## La3Sb2S (space group P-3m1), neutral Sb self-interstitial (Sb_i), 24-atom simulation cell
r²SCAN results
remark: doubtful: the average over energy may be far from the value at the Fermi level itself, and can even change the other way
density of states within about 0.4 eV of the Fermi level: 0.263 states/eV per atom

## Pt3In8Ga (space group Pm-3m), neutral In antisite on the Pt site (In_Pt), 24-atom simulation cell
rMS-RPBEl results
density of states within about 0.4 eV of the Fermi level: 0.306 states/eV per atom